Simulation summary

Within DFT-HSE06, Ba₂CoGa (space group R3m, No. 160) is found to have an average volume per atom of 35.7 Å³/atom.
Within MACE-MPA-0 (machine-learned potential), Hf₂W₃Mn (space group R3̄m, No. 166) is found to have an average volume per atom of 17.5 Å³/atom.
Within DFT-r2SCAN, LiTaF₆ (space group Fm3̄m, No. 225) is found to have an average volume per atom of 15.0 Å³/atom.
Within DFT-r2SCAN, Ba₂AlTaO₆ (space group Fm3̄m, No. 225) (at 5 GPa) is found to have an average volume per atom of 12.4 Å³/atom.